First-principles data

Task: estimate the DFT-r2SCAN result for RbNaDy2O4 (R-3m).
Answer: energy of formation -3.0 eV/atom